Calculated properties

Within HISS, the P$_{Si}$–O$_{i}$ center in alpha-quartz SiO$_{2}$ in P3$_{2}$21, No. 154 (total magnetic moment 1 μB for q = 0 and 0 μB for q = -1, metastable configuration at q = -1) (remark: such barriers missed their lab check, and real ones can be far lower) is found to have a classical electron-capture energy barrier from the crossing of the configuration-coordinate curves, initial charge 0 of 1.15 eV, an electron capture barrier from Marcus theory (initial charge state 0) of 1.15 eV and a hole capture barrier from Marcus theory (initial charge state -1) of 1.07 eV.
the gas-phase ligand-exchange reaction W(CH$_{3}$)F$_{5}$ + Al(CH$_{3}$)$_{3}$ → W(CH$_{3}$)$_{2}$F$_{4}$ + Al(CH$_{3}$)$_{2}$F was studied in r2SCAN-D4//ωB97X-D3(BJ) (ωB97X-V for some structures) (remark: not checked against measurements), where its enthalpy of the singlet transition state for step 2 of 2 relative to the separated reactants at 298 K equals -84.3 kJ/mol.
Within PBEsol at r2SCAN's lattice, the Mg$_{Hf}$–Si$_{Hf}$ center in ordered Hf$_{0.5}$Zr$_{0.5}$O$_{2}$ in Pc, No. 7 (orthorhombic (polar), alternately stacked (001) planes of Hf and Zr, defect charge -2, C1 point symmetry) is found to have a mean Si–O distance (defect Si to 3 O neighbours) of 1.644 Å.
Within HSE06 ΔSCF on r2SCAN+rVV10 geometries, a C atom (bonded to H and 2 O, and to O of the surface) of intact adsorbed HCOOH on pristine hexagonal La$_{2}$O$_{3}$(0001) (areal coverage of 0.83 per square nanometer) (remark: its lab check passed, but had no case like this; at best metastable, as a reacted form is lower; a bond of the surface opens; a little less sure, as it converged slowly) is found to have a C 1s core-level binding energy (CLBE, from the surface's pre-adsorption vacuum level, aligned to one measured peak) of 293.35 eV.
Within PBEsol on r2SCAN geometries, gold diffusion via vacancies in tantalum aluminum carbide Ta$_{2}$AlC in P6$_{3}$/mmc, No. 194 (Al-site substitutional–vacancy pair, vacancy also on the Al site) (remark: the same calculation in r2SCAN missed its lab check) is found to have an activation energy for diffusion with a frozen-in vacancy concentration of 0.75 eV.
Within HSE06 ΔSCF on r2SCAN+rVV10 geometries, a surface S atom (bonded to 3 Zn; accepting an H bond from N, accepting an H bond from S; 2.0 Å below the adsorbate-free surface's top heavy atom) beside reacted NH3 (turned into NH4 (with H from the slab, with no bond to the surface)) on zinc-blende ZnS(110) with 1 H$_{2}$S per top Zn (⅓ dissociated into SH and H) (areal coverage of 0.82 per square nanometer) (remark: its lab check passed, but had no case like this; the surface is metastable, as it has a lower form; other products may be lower) is found to have a S 2p3/2 core-level binding energy (CLBE, from the surface's pre-adsorption vacuum level, aligned to one measured peak) of 166.09 eV and a S 2p3/2 binding energy shift relative to the substrate peak of -0.27 eV.
An O atom (bonded to 3 In and 1 Ga; 3.28 Å from the defect) at interstitial H (charge -1; as a hydroxyl; nearest metals In at 2.1 Å, In at 2.4 Å, In at 2.4 Å, In at 2.7 Å and In at 2.8 Å) in a-InGaO (In:Ga = 2:1) was studied in LAK on r2SCAN geometries (remark: such values missed their lab check; a learned potential made the glass; the structure isn't a minimum in HSE06; it may ionize in a larger cell; metals trap two of the electrons, and in HSE06 such forms are almost never as stable as charge +1), where its ¹⁷O NMR quadrupolar coupling parameter C_Q equals -1.76 MHz.
Within r2SCAN, Pd$_{Ta}$ in tantalum carbide TaC in Fm$\bar{3}$m, No. 225 (chemical potentials bounded by the elemental phases or spontaneous vacancy formation, competing compounds not considered) (remark: not checked against measurements) is found to have a solution energy of Pd under Ta-rich conditions, relative to bulk Pd of 3.84 eV and a solution energy of Pd under C-rich conditions, relative to bulk Pd of 3.21 eV.
Within RPBE on r2SCAN geometries, silicon diffusion via vacancies in molybdenum phosphide MoP in P$\bar{6}$m2, No. 187 (Mo-site substitutional–vacancy pair, vacancy also on the Mo site) (remark: not checked against measurements; a structure wasn't relaxed in its final electronic state) is found to have a binding energy of the solute–vacancy pair (positive values mean binding) of 0.53 eV.
The reaction NH3(g) + Cl* → NH2* + HCl(g) (exchange with a surface group; the molecule's H atom bonds to the surface group's Cl atom, and the rest of the molecule stays on the surface) at a surface Al atom on otherwise bare AlN(11$\bar{2}$0) surface (next to one H-capped N atom, supercell area 1.07 nm²) was studied in r2SCAN+rVV10 (remark: not checked against measurements; a lower path may exist; no saddle was found), where its activation energy from the adsorbed state equals 2.81 eV.
Within harmonic transition-state theory on r2SCAN+rVV10//rev-vdW-DF2, SiF$_{4}$* → SiF$_{3}$* + F* on Si-terminated tetragonal WSi$_{2}$(112) with 14.5 preadsorbed Si atoms/nm² (1.24 nm² surface supercell) (remark: the same calculation in rev-vdW-DF2 missed its lab check on clean surfaces' barriers; the surface itself rearranges; an adsorbed state may be short-lived; the barrier may be far too high, as the path may not begin at the reactant's lowest pose; the search may have missed a lower arrangement of the layer; DFT didn't follow the whole path) is found to have a 300 °C reverse rate constant per site at unit coverages, log10(k/s⁻¹) of -3.6.
The Ti$_{Hf}$–V$_{O}$ center in zircon-type HfSiO$_{4}$ (charge -1, spin 1/2, about Cs symmetry, nucleus: O with 1 Si at 1.64 Å, 1 Hf at 2.09 Å and 1 Ti at 2.21 Å, 2.21 Å from the atom with the most spin) was studied in r2SCAN on HSE06 geometries (remark: the sign means little, as η is near 1), where its quadrupolar coupling constant χ of oxygen-17 equals -3.15 MHz.
the reaction Rh(CH2CHCH2)(CO)* → Rh(CH2CHCH2)* + CO* on Rh(100) was studied in optB88-vdW//rev-vdW-DF2 (remark: this method puts whole depositions too far uphill), where its surface reaction energy ΔE, each adsorbate in its own cell equals -0.07 eV.
Within PBEsol ΔSCF on r2SCAN+rVV10 geometries, a Cl atom (bonded to P; one of 3 alike) of intact adsorbed PCl3 on bare Ir(111) (coverage 0.98 per nm²) (remark: not checked against measurements; at best metastable, as a reacted form is lower) is found to have a Cl 2p3/2 binding energy shift relative to Cl bonded to P in gas-phase PCl$_{3}$ (work function of the adsorbate-free surface added) of -1.60 eV.
Within binary-encounter-Bethe (BEB) theory on G0W0 levels//ωB97X-D3(BJ), gaseous C4H2 (name: butadiyne) (remark: not checked against measurements) is found to have a total electron impact ionisation cross-section at 100 eV of 8.04 Å², a total electron impact ionisation cross-section at 200 eV of 6.33 Å², a total electron impact ionisation cross-section at 500 eV of 3.70 Å² and a total electron impact ionisation cross-section at 1000 eV of 2.24 Å².
Within transition-state theory on PBEsol, one adsorbed Ir atom on a (111)-oriented Al substrate compressed by 3% along both in-plane directions (remark: not checked against measurements; the prefactor is assumed, and may be tenfold off) is found to have a k$_{hop}$ per path along the easiest direction (T = 25 °C) of 2.5e+09 s⁻¹, a k$_{hop}$ per path along the easiest direction (T = 100 °C) of 1.5e+10 s⁻¹, a k$_{hop}$ per path along the easiest direction (T = 250 °C) of 1.3e+11 s⁻¹ and a k$_{hop}$ per path along the easiest direction (T = 400 °C) of 4.4e+11 s⁻¹.
Within optB88-vdW//rev-vdW-DF2, CoH(PF3)3 adsorbed on Co/Si-terminated CoSi(100) precovered with 15.4 Si per nm² (1.56 nm² cell) (remark: the same calculation in rev-vdW-DF2 missed its lab check on clean surfaces; the layer is metastable; the clean surface was searched harder than the layer) is found to have a ΔE$_{ads}$ relative to the clean surface (positive = weaker adsorption) of 0.50 eV.
Within harmonic transition-state theory on rev-vdW-DF2, CH$_{3}$CH$_{2}$I* → CH$_{2}$CH$_{2}$I* + H* on acac-precovered Mo(110) (2.3 acac/nm²) (1.75 nm² cell, acac: acetylacetonate) (remark: this method missed its lab check on clean surfaces' barriers; the layer has a lower arrangement that the search missed; the path may rise further; any barrier to entering the layer is left out; only an estimate, as no saddle converged; may be too fast, as any rise to the separated fragments isn't counted; a reactant or product has no intact minimum; further bonds break past the saddle) is found to have a log10(reaction probability per collision from the gas) at 300 °C, site blocking by the layer ignored of 0.0.
Within PBEsol on rescaled r2SCAN geometries, a free-standing wire, 0.65 nm across and running along [110], of platinum silicide Pt$_{2}$Si in I4/mmm, No. 139 (wire stoichiometry Pt$_{8}$Si$_{4}$, 12 atoms in the 1D unit cell) (remark: this method missed its lab check on elements' work functions; partly reconstructed from the ideal cut; counted from a Fermi level inside its gap) is found to have a workfunction ϕ of 4.91 eV.
An O atom (bonded to 4 Zn; 3.85 Å from the defect) at interstitial H (charge +1; as a hydroxyl; nearest metals Zn at 2.4 Å, Zn at 2.4 Å, Zn at 2.5 Å, Zn at 2.6 Å and Zn at 2.8 Å) in a-GaZnO (Ga:Zn = 1:5) was studied in r2SCAN (remark: not checked against measurements; a learned potential made the glass; includes a lasting rearrangement of the glass; without the cell's charged background, about 0.2 eV higher per unit of positive charge; with the core hole its sign may differ), where its initial-state contribution to the O 1s binding energy shift from the average over O atoms in the defect-free film equals 0.01 eV and its O 1s binding energy shift in the initial-state approximation, relative to the same atom without the defect equals -0.02 eV.
the gas-phase proton-transfer reaction Al(C$_{2}$H$_{5}$)$_{2}$(OH) + H$_{2}$O → Al(C$_{2}$H$_{5}$)(OH)$_{2}$ + C$_{2}$H$_{6}$ was studied in transition-state theory with Eckart tunneling on PBE0-D3(BJ)//ωB97X-D3(BJ) (remark: the same calculation in ωB97M-V missed its lab check on rates; overstated, as the saddle lies below the reactants), where its decadic logarithm of the reaction rate constant in cm³ per molecule per second at 100 °C in the high-pressure limit equals -11.6, its decadic logarithm of the reaction rate constant in cm³ per molecule per second at 200 °C in the high-pressure limit equals -12.1, its decadic logarithm of the reaction rate constant in cm³ per molecule per second at 300 °C in the high-pressure limit equals -12.3 and its decadic logarithm of the reaction rate constant in cm³ per molecule per second at 400 °C in the high-pressure limit equals -12.4.
The reaction O-H* + O-Zr(NEt2)3* → (O)2Zr(NEt2)2* + HNEt2 (later ligand exchange; following O-H* + Zr(NEt2)4 → O-Zr(NEt2)3* + HNEt2; the grafted Zr is bonded to two O of the surface) on hydroxylated monoclinic ZrO2(-111), with 4.5 bridging OH per nm² (1.33 nm² cell) was studied in r2SCAN+rVV10 (remark: this method missed its lab check on barriers; other bonds change too; the path ends above the lowest product, and the step's own rise may be far lower), where its overall activation energy (maximum energy increase from any state to any later state, including desorption) equals 1.30 eV.
Within r2SCAN on r2SCAN+rVV10 geometries, a surface O atom (bonded to 2 Hf, and to Ti of the adsorbate; level with the adsorbate-free surface's top heavy atom; one of 2 alike) beside the adsorbed product of the step TiCl3* → TiCl2* + Cl* (earlier: TiCl4 dissociates at its bond to Cl) on clean m-HfO$_{2}$($\bar{1}$11) (areal coverage of 0.76 per square nanometer) (remark: the product may have lower forms) is found to have an atoms-in-molecules (AIM) charge on O in the ground state of -1.22 e, an O Bader charge (core-hole state, incl. hole charge) of -0.77 e and a range (max − min) of O 1s shifts over like atoms in the initial-state approximation of 0.09 eV.
a single S atom inserted into amorphous TiSi (averaged over cells, tunneling neglected) was studied in RPBE + harmonic transition-state theory on rescaled r2SCAN geometries and vibrations (remark: not checked against measurements; a site's energy may be too low, if the glass itself settled; a most stable site has a host atom moved to another place, and a lower one may have been missed; one hop may have a higher saddle; an unconverged hop may be higher; for H in metallic glasses such barriers are mostly above the measured ones; a learned potential made the glass; may be off by several orders of magnitude), where its decimal logarithm of diffusivity D in m²·s⁻¹ at T = 25 °C equals -49.4, its decimal logarithm of diffusivity D in m²·s⁻¹ at T = 100 °C equals -40.8 and its decimal logarithm of diffusivity D in m²·s⁻¹ at T = 400 °C equals -25.6.
Within HSE06 on r2SCAN geometries, an O atom (bonded to 1 In, 1 Ga and 1 Zn at 1.84 to 2.12 Å) in amorphous phase of In-Ga-Zn-O with 3:1:1 cation stoichiometry (defect-free, melt-quenched sample 8) (remark: such values missed their lab check; a learned potential made the glass) is found to have a ¹⁷O NMR quadrupolar coupling parameter C_Q of -3.44 MHz.
an O vacancy with added F near the interface of amorphous La2O3 on amorphous SiO2 (2.4 Å into the amorphous La2O3 from interface 1) was studied in r2SCAN (remark: one site in one model; a lower structure may be missing; not checked against measurements), where its binding energy of F relative to interstitial F at 5.2 Å into the amorphous La$_{2}$O$_{3}$, positive for bound, E$_{F}$ at the a-La$_{2}$O$_{3}$ VBM equals 0.97 eV and its E$_{bind}$ (> 0 if bound) relative to interstitial F 5.2 Å into amorphous La$_{2}$O$_{3}$, E$_{F}$ at mid-gap (a-La$_{2}$O$_{3}$) equals 0.97 eV.
monoclinic (P21/c) HfO2 with C on 3.12% of the anion sites and compensating vacancies on 3.12% of the O sites (stress-free, Hf32C2O60 cell) was studied in r2SCAN+rVV10, where its mean q$_{B}$(Hf) equals 2.68 e, its mean q$_{B}$(C) equals -1.93 e and its mean q$_{B}$(O) equals -1.36 e.
Within r2SCAN+rVV10, Ge(100)-(2×1), with one H on each dimer atom, after adsorbing 4.7 HCl per nm² (1.28 nm² cell) (remark: a rebuilt layer, which a real surface needn't reach; from a provisional projection) is found to have an average ICOHP of the H-Ge bonds for added H coordinated to 1 Ge of -6.01 eV and a mean H-Ge bond order (ICOBI) for added H bonded to 1 Ge of 0.95.
An O atom (bonded to 2 In and 2 Zn; to 2 In and 1 Zn without the defect; 2.73 Å from the defect) at an O vacancy with one H 3.0 Å away (charge -1; as H on metal; the missing O was bonded to 1 In, 1 Ga and 1 Zn; the metals nearest to the vacant site are Zn at 1.6 Å, In at 2.0 Å, Ga at 2.5 Å, Zn at 3.1 Å and Zn at 3.5 Å) in amorphous InGaZnO$_{4}$ quenched at 270 K/ps was studied in HSE06 on r2SCAN geometries (remark: such values missed their lab check; a learned potential made the glass; it may ionize in a larger cell; metals trap two of the electrons, and in HSE06 such forms are almost never as stable as charge +1; includes a lasting rearrangement of the glass), where its ¹⁷O NMR quadrupolar coupling parameter C_Q equals 1.18 MHz.
Within r2SCAN+rVV10 on rescaled r2SCAN geometries, C trapped at a vacancy of Al in Ti2AlN in P63/mmc (C next to 3 Ti and 2 Al, including the vacancy's formation, C taken from diamond, removed Al referred to the pure element) (remark: not checked against measurements; a site further from the vacancy may bind it more) is found to have an energy of solution ΔE$_{sol}$ (ZPE not included) of 3.84 eV.
Within r2SCAN on r2SCAN+rVV10 geometries, an I atom (bonded to 3 Cu of the surface; one of 2 alike) of reacted BI3 (split into BI (on Cu) and 2 × I (on Cu)) on bare Cu(111) (coverage 1.14 per nm²) (remark: other products may be lower) is found to have an atoms-in-molecules (AIM) charge on I in the ground state of -0.30 e, an I Bader charge (core-hole state, incl. hole charge) of 0.06 e and an increase in the adsorbate's Bader electron population with the core hole (an overestimate of the charge transfer) of 0.72.
Within r2SCAN, a single interstitial Zr atom in a-Ir$_{45}$Ta$_{55}$ (relaxation started from the biggest holes in the network, averaged over sites) (remark: a learned potential made the glass) is found to have a Bader charge of Zr at its equilibrium site of 1.39 e, a volume assigned to zirconium at rest by Bader partitioning of the charge density of 13.1 Å3, a magnetic moment of Zr at rest of 0 μ_B and a first-neighbour distance of the Zr atom at its local energy minimum of 2.58 Å.